First-principles data

polar orthorhombic hafnium dioxide [Pca21], scandium incorporated on the hafnium sublattice complexed with silicon incorporated on the hafnium sublattice, charge 0, spin 1/2, about C1 symmetry, nucleus: Sc with 7 O at 2.03 to 2.57 Å, part of the defect, 2.57 Å from the atom with the most spin
functional: PBEsol on HSE06 geometries
remark: a lower, rearranged state exists; the electron may be partly the host's own
net spin on the atom (in its Voronoi cell): -0.002 electrons